Computed values

Compound  Symmetry  Theory  Isotropic shear modulus μ (Hill approximation) [GPa]  Young's modulus E in the Hill approximation [GPa]  Elastic constant C11 [GPa]  Elastic constant C12 [GPa]  Elastic constant C13 [GPa]  Elastic constant C33 [GPa]
NbRh2Cu  P4/mmm  PET-OMat-S (machine-learned potential)  97.09  252.8  304.3  156.3  164.2  341.3